Simulation summary

Task: estimate the r²SCAN+rVV10 result for MgZnSeS in #156.
Answer: calculated density 3.69 g/cm^3, energy above the convex hull of competing phases 39 meV/atom and cohesive energy (E_coh) 3.54 eV/atom